Crystal  Space group  Case  Theory  Remark  Formation energy [eV per atom]  expt.
Ta2As3P  C2/m, No. 12  -  GGA-PBE  -  -0.51  -
rhombohedral GeTe  -  -  rSCAN  doubtful: it includes the strain energy of another functional's geometry  -0.02  formation enthalpy -33.4 kJ/mol (298 K)
ZrPtSi  F-43m, No. 216  -  DFT-LDA  doubtful: it includes the strain energy of another functional's geometry  -1.06  -
Sn3CSi12  I-4m2, No. 119  -  DFT-LDA  -  0.26  -
TiClF  P63/mmc, No. 194  -  DFT-LDA  -  -2.13  -
Au2SiP2  Cmcm, No. 63  -  GGA-PBE  doubtful: it includes the strain energy of another functional's geometry  0.13  -
VTaNbC3  Imm2, No. 44  -  DFT-LDA  doubtful: it includes the strain energy of another functional's geometry  -0.61  -
α-Li2O  -  -  vdW-DF-cx  -  -1.94  formation enthalpy -142.4 kcal/mol, or -2.058 eV/atom (fluorite type, 298 K)
ZnCd3O4  P-43m  -  GGA-PBEsol  -  -1.12  -
PbCdSeTe  R3m, No. 160  -  DFT-LDA  doubtful: it includes the strain energy of another functional's geometry  -0.36  -
TiSn3S4Te3Se  Cm, No. 8  -  PET-OMAD-S (machine-learned potential)  -  -0.47  -
Ga3AlIn2Sb6  Cm, No. 8  -  GGA-PBEsol  -  0.01  -
Sc3AlIn2N6  C2/m, No. 12  -  optB88-vdW  doubtful: it includes the strain energy of another functional's geometry  -1.17  -
Zn4Pb3GeO8  -  atomically thin sheet  MACE-MPA-0 (machine-learned potential)  -  -1.18  -
La3Y3Nb2O14  Pm, No. 6  -  GGA-PBE  doubtful: it includes the strain energy of another functional's geometry  -3.31  -
Cd5S4Te  R3m, No. 160  -  MACE-MPA-0 (machine-learned potential)  -  -0.58  -
MgCdInGa3O8  R3m, No. 160  -  PBE+D3  -  -1.90  -
Ge2SSe  P21/m, No. 11  atomically thin sheet, 1 monolayer  rVV10  -  -0.21  -
Ti2CN  Cmmm  -  DFT-LDA  doubtful: it includes the strain energy of another functional's geometry  -1.62  -
LaY3O6  P3m1, No. 156  -  SevenNet-0 (machine-learned potential)  -  -3.49  -
Hf2Sn2S5O3  Cm, No. 8  -  SevenNet-l3i5 (machine-learned potential)  -  -1.40  -
wurtzite ZnO  P63mc  -  r²SCAN  -  -1.66  formation enthalpy -348.3 kJ/mol (zincite, 298 K)
LiAuI4  P21/c, No. 14  atomically thin sheet, 1 monolayer  PBE+D3(BJ)  -  -0.64  -
TiCrH  Amm2, No. 38  -  GGA-PBE  doubtful: it includes the strain energy of another functional's geometry  -0.04  -